With r2SCAN molecular dynamics, we obtain for one impact of a neutral 25 eV Kr atom on (100)-oriented Si0.5Ge0.5 (2×1 surface reconstruction, termination of 1 Cl/dimer atom) (incident along the normal, on a line that passes 0.53 Å from Cl 2.0 Å above the top and 1.22 Å from Ge at the top, slab at 0 K, depths below the host's highest atom, negative above it) (remark: one trajectory, not a mean) a distance from the projectile to its nearest atom (at 61.5 fs) of 2.35 Å, a distance from the projectile to its nearest atom (at 82.9 fs) of 2.52 Å, a distance from the projectile to its nearest atom (at 187 fs) of 2.86 Å, a distance from the projectile to its nearest atom (at 313 fs) of 3.00 Å, a distance from the projectile to its nearest atom (at 397 fs) of 3.03 Å and a distance from the projectile to its nearest atom (at 523 fs) of 4.19 Å.
With r2SCAN molecular dynamics, we obtain for one impact of a neutral 50 eV Ar atom on β-Si3N4(0001) with surface densities of 6.0 nm⁻² for OH and 6.0 nm⁻² for NH (incident along the normal, on a line that passes 1.51 Å from H 1.1 Å above the top and 0.44 Å from H 0.5 Å above the top, slab at 0 K, depths below the host's highest atom, negative above it) (remark: one trajectory, not a mean) a distance from the projectile to its nearest atom (at 0.8 fs) of 2.98 Å, a distance from the projectile to its nearest atom (at 5 fs) of 2.44 Å, a distance from the projectile to its nearest atom (at 9.2 fs) of 1.94 Å, a distance from the projectile to its nearest atom (at 13.4 fs) of 1.47 Å, a distance from the projectile to its nearest atom (at 18.4 fs) of 1.56 Å and a distance from the projectile to its nearest atom (at 24.9 fs) of 1.78 Å.
With r2SCAN molecular dynamics, we obtain for one impact of a neutral 50 eV Ar atom on adsorbate-free Ru(0001) (incident along the normal, on a line that passes 0.77 Å from Ru at the top and 1.30 Å from Ru 2.0 Å below the top, slab at 0 K, depths below the host's highest atom, negative above it) (remark: one trajectory, not a mean) a distance from the projectile to its nearest atom (at 0.8 fs) of 4.09 Å, a distance from the projectile to its nearest atom (at 5 fs) of 3.46 Å, a distance from the projectile to its nearest atom (at 9.2 fs) of 2.83 Å, a distance from the projectile to its nearest atom (at 13.4 fs) of 2.21 Å, a distance from the projectile to its nearest atom (at 17.8 fs) of 1.63 Å and a distance from the projectile to its nearest atom (at 22 fs) of 1.39 Å.
With r2SCAN molecular dynamics, we obtain for one impact of a neutral 35 eV Ar atom on a-Al2O3 with F (reconstructed) (incident along the normal, aimed at a point 0.1 Å from the middle of the widest gap between the top atoms, on a line that passes 0.39 Å from Al 1.4 Å below the top and 1.55 Å from O 0.9 Å below the top, slab at 0 K, depths below the host's highest atom, negative above it) (remark: one trajectory, not a mean; a learned potential made the glass) a distance from the projectile to its nearest atom (at 64.6 fs) of 2.73 Å, a distance from the projectile to its nearest atom (at 107 fs) of 2.95 Å, a distance from the projectile to its nearest atom (at 147.3 fs) of 2.78 Å, a distance from the projectile to its nearest atom (at 168.3 fs) of 2.74 Å and a distance from the projectile to its nearest atom (at 207.4 fs) of 3.36 Å.